First-principles data

Cu(111) (clean surface), surface Cu atom (bonded to 9 Cu, and to N of the adsorbate; 0.1 Å above the adsorbate-free surface's top heavy atom; one of 2 alike) beside intact adsorbed benzotriazole, 1.14 nm⁻² coverage; r2SCAN+rVV10; smallest bond length d(Cu–Cu) 2.50 Å; length of the longest copper–copper bond 2.60 Å; surface–adsorbate Cu–N bond length 2.07 Å